DFT results

[r2SCAN+rVV10] clean Si(100)-p(2×2) surface with asymmetric dimers, Cl atom (in Cl2MoO; bonded to Mo; Cl-Mo 2.32 Å) of reacted MoOCl4 (split into Cl2MoO (on Si) and 2 × Cl (on Si)), adsorbate coverage of 0.85 per nm² (remark: other products may be lower): height above the topmost non-hydrogen atom of the adsorbate-free surface = 1.9 Å
[scalar-relativistic PBE0] isolated neutral Sc–Mo diatomic system, lowest-lying state found, classical elastic scattering, repulsive part of the interaction, vs. relative kinetic energy (remark: not checked against measurements): momentum transfer cross-section σmt at a collision energy of 100 eV = 3.79 Å², momentum transfer cross-section σmt at a collision energy of 300 eV = 2.40 Å², momentum transfer cross-section σmt at a collision energy of 1000 eV = 1.31 Å², momentum transfer cross-section σmt at a collision energy of 3000 eV = 0.652 Å²
[r2SCAN + spin-orbit coupling + Boltzmann transport with a constant mean free path] orthorhombic SrZn5 (Pnma, orthorhombic), relaxed using the r2SCAN functional, b the shortest axis and a the longest (remark: the same calculation in r2SCAN missed its lab check): effective carrier density derived from the magnitude of the averaged Hall coefficient at 295 K = 1.80 ×10²² cm⁻³, Hall mobility at 295 K normalized to a 1 nm mean free path = 1.75 cm²/(V s)
[harmonic transition-state theory on optB88-vdW//rev-vdW-DF2] the reaction Ru(dmbd)* → Ru(CH3C(CH2)C(CH2)CH2)* + H* on Ru(10-15), dmbd: 2,3-dimethylbutadiene (remark: the same calculation in rev-vdW-DF2 missed its lab check on barriers; the barrier may be too low, as DFT didn't follow the whole path): log10 k_fwd (s⁻¹) at 200 °C = 8.9, log10 k_fwd (s⁻¹) at 300 °C = 9.6, log10 k_fwd (s⁻¹) at 400 °C = 10.1, log10 of the reverse rate coefficient in s⁻¹ per surface site at 300 °C, for unit coverages of the reacting species = 4.3
[r2SCAN+rVV10] α-cristobalite SiO2(101) with 4.9 single silanols per nm², C atom (in C7H11Ru; bonded to 3 H and C; one of 2 alike) of the adsorbed product of the step O-H* + Ru(EtCp)(dmpd) → O-Ru(dmpd)* + EtCpH (dmpd = 2,4-dimethylpentadienyl), coverage 0.61 per nm² (remark: the product may have lower forms): bonded C–H distance = 1.09 Å, C-C bond distance = 1.50 Å, height above the topmost non-hydrogen atom of the adsorbate-free surface = 2.5 Å
[optB86b-vdW on r2SCAN geometries] cubic Cu (Fm-3m, cubic), vacancy-assisted ruthenium migration, replacing copper, with a copper-site vacancy as its partner (remark: not checked against measurements): Em (3D) = 1.19 eV, E_saddle,max (solute hops) − E_min (solute–vacancy pair) = 1.19 eV, binding energy of the solute–vacancy pair (positive values mean binding) = 0.01 eV
[HSE06] substitutional nitrogen impurity (N_O) in an amorphous oxide of In and Zn in the atomic ratio 1:1 (remark: a learned potential made the glass; not checked against measurements, and a related check on crystals missed): RMS deviation of the O vacancy filling reaction energy from its site average (source ½N2, q = 0 unfilled and -1 filled, electron chemical potential at the CBM) = 0.34 eV, RMS deviation of the O vacancy filling reaction energy from its site average (source ½N2, q = +2 unfilled and -1 filled, electron chemical potential at the CBM) = 0.57 eV
[RPBE//rev-vdW-DF2] decomposition of chemisorbed or physisorbed CH3CH2CH3 to surface-bound CH3CH2CH2 and H on Hf/N-terminated HfN(100) (remark: the program warned about an electronic state; the reactant is unbound in this method, so this means little): Ea from the adsorbed reactant = 1.44 eV
[r2SCAN] Pd-doped Σ5 (210)[001] symmetric tilt grain boundary of bcc Mo, solute coverage of one atom per 0.89 nm² (remark: not checked against measurements): segregation energy to the free surface, referenced to a substitutional solute in bulk Mo, without solute migration to another surface site after cleavage (negative favours segregation) = -1.24 eV
[PBE0-D3(BJ) on r2SCAN+rVV10 geometries] a-SiCN:H with 39 at.% H (modeled as Si36N22C28H54), one CH4 molecule, at the diffusion bottleneck of one model cell, within a ring of 12 silicon, 5 carbon and 7 nitrogen atoms, centred 1.4 Å from the nearest atom of the undistorted glass, with a closest contact of 1.85 Å between H and H (remark: not checked against measurements; the glass is a bond-switching model): Ea for permeation (highest transition state on the easiest route through the glass vs. the free gas) = 1.65 eV, bottleneck energy of the easiest diffusion path through the glass, relative to the most stable site = 2.04 eV
[LAK on r2SCAN geometries] amorphous In-Ga-Zn-O (In:Ga:Zn = 5:1:3), O atom (bonded to 2 In and 2 Zn; 3.77 Å from the defect) at interstitial H (charge -1; as H on metal; nearest metals Zn at 1.7 Å, In at 2.0 Å, In at 3.0 Å, Zn at 3.1 Å and In at 3.5 Å) (remark: such values missed their lab check; a learned potential made the glass; usually not the lowest form at this charge): nuclear quadrupole coupling constant C_Q of ¹⁷O = 1.76 MHz
[LDA] Ruddlesden-Popper Sr3Ti2O7 with 2 La_Sr + 2 Na_Sr in a supercell of 2 formula units, lowest arrangement found, stress-free, space group Cc, the ideal Ruddlesden-Popper cell's axes a ≤ b (remark: not checked against measurements; the cell is polar, so this may be a frozen ferroelectric's response; includes local shifts around the defects): ionic dipole moment per unit volume from formal charges = 11.9 μC/cm²
[r2SCAN+rVV10//rev-vdW-DF2] dissociation step CHCHCHCC(a) → CHCHCH(a) + C2(a) on the Si-terminated (10-11) slab of hexagonal MoSi2 (remark: the same calculation in rev-vdW-DF2 missed its lab check): Ea from the adsorbed reactant = 2.38 eV
[r2SCAN+rVV10//rev-vdW-DF2] SiHF2(ads) → SiHF(ads) + F(ads) on Si-terminated TaSi2(10-12) (remark: not checked against measurements; the surface itself rearranges): reaction energy for separately adsorbed reactants and products = 0.04 eV
[r2SCAN] amorphous In-Ga-Zn-O (In:Ga:Zn = 1:1:4), Zn atom (bonded to 3 O; to 4 O without the defect; 1.77 Å from the defect) at an O vacancy (charge 0; the missing O was bonded to 1 In, 1 Ga and 1 Zn; nearest metals In at 1.1 Å, Zn at 1.8 Å, Ga at 2.9 Å, Zn at 3.1 Å and Zn at 3.3 Å) (remark: not checked against measurements; a learned potential made the glass; with the core hole its sign may differ): Zn 1s binding energy shift in the initial-state approximation, relative to the Zn mean in the pristine film = 0.68 eV, defect-induced initial-state shift in the Zn 1s binding energy of the same atom = 0.59 eV
[r2SCAN-D4//ωB97X-D3(BJ)] gas-phase dissociative ionization e⁻ + LaMe2(OH) → LaMe2 + OH⁺ + 2 e⁻ (remark: not checked against measurements): minimum energy thermochemically required for the reaction at 0 K = 18.11 eV
[rev-vdW-DF2//r2SCAN+rVV10] clean (110) facet of W, (diisopropylamino)silane adsorbed on a full inhibitor layer of aniline (bound by aniline → C6H6N* + ½ H2; 2.0 per nm²), in-plane cell area 1.48 nm² (remark: not checked against measurements): molecular ΔE_ads (negative for binding) = -3.19 eV
[r2SCAN + T-matrix and Boltzmann transport] α-Al2O3 (R-3c), Co on Al's site, neutral, 1e20 defects/cm³, averaged over directions (remark: this method missed its lab check): LTC at room temperature with the defect modelled solely by its mass difference ΔM = 36.0 W/m·K, lattice thermal conductivity at room temperature with defect scattering from force-constant changes only = 38.3 W/m·K
[PBEsol] a single Au adatom on Au(111) under 3% of biaxial compression (remark: the same calculation in r2SCAN+rVV10 missed its lab check on metal adatoms): adatom binding energy relative to the free atom (negative = bound) = -2.734 eV
[r2SCAN + a Boltzmann size-effect model] cubic YMgCu4 (F-43m, cubic), single-crystalline, (001) top surface, in-plane current with I ⟂ [110], specularity parameter p = 0 at all surfaces (remark: not checked against measurements; its bulk resistivity comes from a calculation that missed its lab check): ρ_film (5 nm, 295 K) = 21.0 μΩ-cm, ρ_film (10 nm, 295 K) = 17.7 μΩ-cm, ρ_film (20 nm, 295 K) = 15.6 μΩ-cm
[B2GP-PLYP-D3(BJ)//ωB97X-D3(BJ)] formation of the SbO2⁺/Br⁻ ion pair in electron collisions with free SbO2Br molecules (remark: not checked against measurements; a ground state's spin is unsure): minimum energy thermochemically required for the reaction at 0 K = 9.16 eV
[HSE06] cubic MgO (Fm-3m, cubic), Va_Mg center, charge +1, spin 3/2, about C2v symmetry, nucleus: O with 6 Mg at 2.07 to 2.15 Å, 2.95 Å from the atom with the most spin, mean of 4 alike (remark: HSE06, which gave the structure, may spread the hole too far): ¹⁷O A_iso = -0.55 MHz, anisotropic ¹⁷O hyperfine coupling constant b (A∥ = a + 2b) = -1.62 MHz, ¹⁷O quadrupole coupling constant = -0.67 MHz, nuclear quadrupole coupling asymmetry η = 0.59, net unpaired spin inside the atomic Voronoi polyhedron = 0.026 electrons, integrated p spin density inside the atomic PAW sphere = 0.024 electrons
[r2SCAN] Pca2₁ ZrO2 with 6.25% Y on cation sites and 3.12% F on anion sites, σ = 0, Zr30Y2O62F2 SQS (one configuration), homogeneous P reversal through P4_2/nmc (remark: not checked against measurements): polarisation switching barrier = 42.1 meV per formula unit, E_reversed − E_initial (dopants fixed in place) = 10.6 meV per formula unit, Psp (half the switching charge along c) = 47.8 μC/cm²
[RPBE//rev-vdW-DF2] reaction 3 Rh(CH2CHCH2)3(g) + 8 SiH2I2(g) → Rh3Si4(s) + 4 SiI4(g) + 9 CH3CHCH2(g) + 7/2 H2(g) (remark: this method missed its lab check, putting depositions too far uphill): electronic reaction energy ΔEr = -11.46 eV, reaction free energy at 200 °C with each gas at 1 bar = -14.79 eV, reaction free energy at 300 °C with each gas at 1 bar = -15.56 eV, reaction free energy at 400 °C with each gas at 1 bar = -16.32 eV
[r2SCAN] InGaZnO4 (P2/m), Al on Ga's site next to Sn on In's site, Ga and Zn ordered in rows, charge +1, on the In site with 6 O at 2.17 to 2.23 Å: O Bader charge (one atom, 0.9 Å from the defect center) = -1.40 e, O Bader charge (one atom, 2.0 Å from the defect center) = -1.44 e, average partial charge from Bader analysis of 2 oxygen atoms 2.5 Å away from the defect center = -1.28 e, average partial charge from Bader analysis of 2 oxygen atoms 2.9 Å away from the defect center = -1.44 e, average partial charge from Bader analysis of 2 oxygen atoms 3.0 Å away from the defect center = -1.28 e, O Bader charge (one atom, 3.7 Å from the defect center) = -1.37 e
[PBE0-D3(BJ)//ωB97X-D3(BJ)] gas-phase ion-pair formation e⁻ + C6HF5 → C6HF4⁺ (SMILES Fc1[c]cc(F)c(F)c1F) + F⁻ + e⁻, parent molecule: pentafluorobenzene (remark: not checked against measurements): minimum energy thermochemically required for the reaction at 0 K = 11.39 eV
[ωB97M-V//ωB97X-D3(BJ)] gaseous RuCp, name: (cyclopentadienyl)ruthenium: electronic energy difference E(quartet) − E(doublet) = 0.24 eV
[HSE06 ΔSCF on r2SCAN geometries] amorphous In-Ga-Zn oxide (In:Ga:Zn = 1:1:2), Ga atom (neighbours O at 1.81, 1.84, 1.85 and 1.90 Å; nearest metal Zn at 2.84 Å), defect-free, quenched sample 3 (remark: not checked against measurements; a learned potential made the glass): Ga 2p core-level binding energy shift relative to the Ga average in the defect-free film = 0.34 eV
[r2SCAN] amorphous In-Ga-Zn-O (In:Ga:Zn = 2:1:3), Zn atom (bonded to 4 O; 2.40 Å from the defect) at interstitial H (charge -1; as H on metal; nearest metals Ga at 1.7 Å, Zn at 2.0 Å, Zn at 2.4 Å, Zn at 2.8 Å and Zn at 3.2 Å) (remark: not checked against measurements; a learned potential made the glass; usually not the lowest form at this charge; without the cell's charged background, about 0.2 eV higher per unit of positive charge; with the core hole its sign may differ): Zn 1s binding energy shift in the initial-state approximation, relative to the Zn mean in the pristine film = -0.39 eV, defect-induced initial-state shift in the Zn 1s binding energy of the same atom = -0.20 eV
[r2SCAN on HSE06 geometries] monoclinic HfO2 (P21/c), P on O's site, charge +2, spin 1/2, on the O site with 3 Hf at a mean 2.08 Å, about C1 symmetry, nucleus: O with 4 Hf at 2.12 to 2.28 Å, 2.77 Å from the atom with the most spin (remark: this charge is never the stable one): ¹⁷O quadrupole coupling constant = 0.59 MHz, net unpaired spin inside the atomic Voronoi polyhedron = 0.042 electrons
[B2GP-PLYP-D3(BJ)//ωB97X-D3(BJ)] the gas-phase dissociative electron attachment e⁻ + (COF)2 → CFCFO⁻ + O, parent molecule: oxalyl fluoride (remark: not checked against measurements): minimum energy thermochemically required for the reaction at 0 K = 5.36 eV
[PBEsol on rescaled r2SCAN geometries] cubic AuAl2 (Fm-3m, cubic), O trapped at a vacancy of Al, O coordinated by 3 Al, one Au displaced from its lattice site onto the Al sublattice (remark: not checked against measurements): interstitial O–vacancy binding energy without zero-point correction (positive = attractive) = 1.16 eV, Eb(O–vacancy) for interstitial O (positive = bound, incl. r²SCAN ZPE) = 1.16 eV